According to mBEEF, NbWS3Te (Pm) has a DOS within ~0.4 eV of E_F of 0.442 states/eV per atom.

According to r²SCAN, A15 V3Pd (Pm-3n) has a DOS within ~0.4 eV of E_F of 1.272 states/eV per atom.

According to r²SCAN, Ti4P3 (I-43d) has a DOS within ~0.4 eV of E_F of 0.664 states/eV per atom.

At the HSE level, ZrNi4In (F-43m) shows a DOS within ~0.4 eV of E_F of 0.588 states/eV per atom.

According to r²SCAN, Fe substituting for Pt in L12 Pt3In (Pm-3m) (1 in 24) has a DOS within ~0.4 eV of E_F of 0.578 states/eV per atom, an electron spin polarization in an energy window around E_F of -7.21 %, a net spin magnetization integrated over the cell of 5.222 μB and a highest spin moment of any atom of 3.530 μB.

According to GGA-PBEsol, Mo4AgCuAl10 (Pmmm) has a DOS within ~0.4 eV of E_F of 0.226 states/eV per atom.

At the HSE level, the point defect V_P (q = 0) (next to 3 Cu) in Sr2NiCuP2 (P-6m2) (simulation box of 24 atoms) (remark: doubtful) shows a DOS within ~0.4 eV of E_F of 0.205 states/eV per atom.

At the GGA-PBEsol level, Ruddlesden–Popper Sr3Ru2O7 (Ccce) shows a DOS within ~0.4 eV of E_F of 0.437 states/eV per atom, an electron spin polarization in an energy window around E_F of -24.64 % and a highest spin moment of any atom of 1.088 μB.

At the HSE level, the point defect V_Li (q = 0) in Li3SrNb4O12 (Im-3) (simulation box of 40 atoms) shows a DOS within ~0.4 eV of E_F of 0.105 states/eV per atom.

According to GGA-PBEsol, As substituting for O (5-fold site) in LaFeO3 (Pnma) (1 in 24) has a DOS within ~0.4 eV of E_F of 0.515 states/eV per atom, an electron spin polarization in an energy window around E_F of -62.96 %, a net spin magnetization integrated over the cell of 24.24 μB and a highest spin moment of any atom of 3.056 μB.

At the HSE level, the point defect B_C (next to 2 Nb and 4 Zr) in Zr3NbC4 (Cmmm) (doped with 6.25% boron) shows a DOS within ~0.4 eV of E_F of 0.171 states/eV per atom.

At the DFT-LDA level, the point defect V_Al (q = 0) in Zr3CoAl3Sn2 (P31m) (simulation box of 27 atoms) (remark: doubtful: the cells may be in different spin or electronic states, so their differences needn't come from the stated change) shows a DOS within ~0.4 eV of E_F of 0.702 states/eV per atom.

According to GGA-PBEsol, the point defect Sn_Au (q = 0) in Ag2AuSn (P4/mmm) (simulation box of 32 atoms) has a DOS within ~0.4 eV of E_F of 0.314 states/eV per atom.

According to DFT-LDA, Au substituting for Ir in CaIrP (P213) (1 in 8) has a DOS within ~0.4 eV of E_F of 0.302 states/eV per atom.

At the optB88-vdW level, the point defect Sn_Cu in Pt2CuAl (P4/mmm) (1 out of 8) shows a DOS within ~0.4 eV of E_F of 0.233 states/eV per atom.

According to HSEsol, the point defect V_Ni (q = 0) (6-fold site) in NbNi5 (F-43m) (simulation box of 24 atoms) has a DOS within ~0.4 eV of E_F of 0.527 states/eV per atom.

According to r²SCAN, Mg14AlSn (P312) has a DOS within ~0.4 eV of E_F of 0.414 states/eV per atom.

At the r²SCAN level, the point defect Ni_Zn in Ti2CoZn (P4/mmm) (1 out of 8) shows a DOS within ~0.4 eV of E_F of 0.830 states/eV per atom, an electron spin polarization in an energy window around E_F of 41.10 %, a net spin magnetization integrated over the cell of 9.79 μB and a highest spin moment of any atom of 1.494 μB.

At the GGA-PBEsol level, the point defect V_P (q = 0) in CaPtP (P2_13) (simulation box of 24 atoms) (remark: doubtful: the average over energy may be far from the value at the Fermi level itself, and can even change the other way) shows a DOS within ~0.4 eV of E_F of 0.444 states/eV per atom.

According to DFT-LDA, LaScPt2 (P4/mmm) has a DOS within ~0.4 eV of E_F of 0.803 states/eV per atom.

At the GGA-PBEsol level, Sc3Cu4Ge4 (C2/m) shows a DOS within ~0.4 eV of E_F of 0.262 states/eV per atom.

According to rSCAN, Zr2VCN2 (P3m1) has a DOS within ~0.4 eV of E_F of 0.419 states/eV per atom.

At the GGA-PBEsol level, the point defect Au_Pd in Mg2YPd (Cmcm) (1 out of 6) shows a DOS within ~0.4 eV of E_F of 0.569 states/eV per atom.

According to r²SCAN, the point defect Se_i (q = 0) in Ba3MgY3Se8 (R-3m) (simulation box of 30 atoms) has a DOS within ~0.4 eV of E_F of 0.251 states/eV per atom.